Simulation summary

Crystal & Symmetry & Case & Theory & Remark & Density of states N(E) averaged over approximately E$_F$ ± 0.4 eV [states/eV per atom] \\
\hline
Sn$_3$InAu$_2$ & No. 187 & aluminum substituting for tin (site 4 of 4), 1-in-18 replacement & r2SCAN & doubtful & 0.437 \\
NiPt$_3$Zr$_2$Si$_4$ & No. 115 & neutral silicon vacancy (site 2 of 3), supercell size: 40 atoms & r2SCAN+rVV10 & - & 0.442 \\
Ni2As & Fm-3m & Ga substituting for As, 12.5% Ga & r2SCAN & - & 0.763 \\
Pd5AuIn4 & P4/mmm & neutral Pd-on-Au antisite, 40-atom cell & r2SCAN+D3(BJ)+SOC & - & 0.322 \\